Computed values

Calculations on Sc on Zr's site next to Ti on Zr's site in monoclinic ZrO2 in P21/c (charge 0, spin 1/2, about C1 symmetry, nucleus: Zr with 7 O at 2.04 to 2.26 Å, 2.18 Å from the atom with the most spin) with HSE06 (remark: a lower, rearranged state exists) yield a quadrupolar coupling constant of ⁹¹Zr of 14.2 MHz, a quadrupole asymmetry parameter of 0.84, a ∫(ρ↑ − ρ↓) dV over the atom's Voronoi cell of -0.012 electrons, an atomic s spin population ρs (PAW sphere) of -0.002 electrons, a spin-up minus spin-down p occupation in the atom's PAW sphere of -0.001 electrons and a d-orbital spin population in the atom's PAW sphere of -0.009 electrons. With PBEsol on HSE06 geometries, we obtain for Fe on the Hf site (FeHf) in HfZrO4 in No. 7 (polar orthorhombic phase, Hf and Zr in alternate (001) planes, charge +1, spin 5/2, about C1 symmetry, nucleus: Zr with 7 O at 2.03 to 2.25 Å, 3.31 Å from the atom with the most spin) (remark: not checked against measurements; a lower, rearranged state exists; not a gapped ground state in this method) a quadrupolar coupling constant of ⁹¹Zr of 20.0 MHz. With DD-PBE0 on HSE06 geometries, we obtain for an oxygen–silicon divacancy (VO–VSi) in zircon-type ZrSiO4 (charge -3, spin 1/2, about Cs symmetry, nucleus: Zr with 7 O at 2.14 to 2.30 Å, with the most spin) (remark: not checked against measurements) a quadrupolar coupling constant of ⁹¹Zr of -20.4 MHz. Calculations on the C–Zr complex (CN–ZrAl) in w-AlN (charge +1, spin 1/2, about C3v symmetry, nucleus: Zr with 3 N at 2.04 Å and 1 C at 2.10 Å, part of the defect, 2.1 Å from the atom with the most spin) with PBEsol on HSE06 geometries yield a quadrupolar coupling constant of ⁹¹Zr of -42.4 MHz and a ∫(ρ↑ − ρ↓) dV over the atom's Voronoi cell of 0.123 electrons. Calculations on the La–Zr complex (LaHf–ZrHf) in monoclinic HfO2 in No. 14 (charge 0, spin 1/2, about C1 symmetry, nucleus: Zr with 7 O at 1.97 to 2.27 Å, part of the defect, 3.89 Å from the atom with the most spin) with HSE06 yield a quadrupolar coupling constant of ⁹¹Zr of 31.1 MHz, a quadrupole asymmetry parameter of 0.73 and a ∫(ρ↑ − ρ↓) dV over the atom's Voronoi cell of 0.000 electrons. Calculations on the As–Zr complex (AsSi–ZrSi) in quartz (SiO2) in No. 154 (charge 0, spin 1/2, about C1 symmetry, nucleus: Zr with 5 O at 1.92 to 2.84 Å, part of the defect, 3.25 Å from the atom with the most spin) with DD-PBE0 on HSE06 geometries (remark: this charge is never the stable one) yield a quadrupolar coupling constant of ⁹¹Zr of 44.3 MHz and a ∫(ρ↑ − ρ↓) dV over the atom's Voronoi cell of 0.000 electrons. Calculations on Zr on Al's site next to interstitial H in alpha-Al2O3 in R-3c (charge -1, spin 1/2, about C1 symmetry, nucleus: Zr with 1 H at 1.77 Å and 6 O at 2.07 to 2.22 Å, part of the defect and with the most spin) with HSE06 (remark: not checked against measurements) yield a quadrupolar coupling constant of ⁹¹Zr of -48.2 MHz and a quadrupole asymmetry parameter of 0.52.